Computed values

| Compound | Symmetry | System | Method | Remark | Result |
|---|---|---|---|---|---|
| wurtzite GaN | - | Wᵢ, ground-state structure at each charge state q | DD-r2SCAN | not checked against measurements | trace of the relaxation volume tensor for q = +4, EF at the VBM 22.1 Å3; ΔV_rel (q = +4, EF = EC) 46.2 Å3; change in formation energy per unit tensile biaxial strain in the (001) plane for charge state +4 with the Fermi level at the valence band maximum -597 meV/%; dE_f/dε for uniaxial stress ∥ [100] (ε > 0 in tension, q = +4, EF = E_VBM, min. over orientations) -214 meV/%; formation energy change per unit tensile strain under [100] uniaxial stress, highest value over orientations, q = +4, EF at the valence band maximum -195 meV/% |
| tetragonal (P42/nmc) Hf0.5Zr0.5O2 with Ga on 6.25% of the cation sites and F on 3.12% of the anion sites | - | stress-free, one quasi-random Hf15Zr15Ga2O62F2 cell | r2SCAN+rVV10 | - | average AIM (Bader) charge of Ga 2.01 e; average AIM (Bader) charge of Hf 2.73 e; average AIM (Bader) charge of Zr 2.70 e; average AIM (Bader) charge of O -1.35 e; average AIM (Bader) charge of F -0.81 e |
| orthorhombic LiSrGe₂ | Pnma | r2SCAN-optimized geometry with lattice parameters b < a < c | PBEsol | - | ⟨vF⟩ 5.94 ×10⁵ m/s |
| nitrogen incorporated in place of oxygen in an amorphous Ga-Zn-O network (Ga-to-Zn ratio of 1 to 5) | - | site: O, original coordination: 4 Zn (1.82, 2.05, 2.12, 2.18 Å) | r2SCAN | a learned potential made the glass; not checked against measurements, and a related check on crystals missed; one site in one model | O-vacancy filling reaction energy vs. ½N₂ (q_empty = 0, q_filled = -1, EF at CBM, favorable below zero) 0.37 eV; O-vacancy filling reaction energy vs. ½N₂ (q_empty = +2, q_filled = -1, EF at CBM, favorable below zero) 0.43 eV |